Computed values

Crystal  System  Theory  Remark  Hirshfeld moment of Ta [μB]  Net spin moment [μB]
one Ta atom on a free-standing octahedral (1T) TiS₂ monolayer missing one S atom from the upper face and a nearest S atom from the lower face  at its deepest site  r2SCAN+rVV10  the spin state depends on the k-mesh; a lower state that displaces an atom of the sheet isn't counted  0.02  3
one Ta atom on a substrate-free 1T-HfS₂ single layer with an isolated S vacancy in the upper atomic plane of S  at the transition state for passing through  r2SCAN+rVV10  the spin state depends on the k-mesh  0.01  1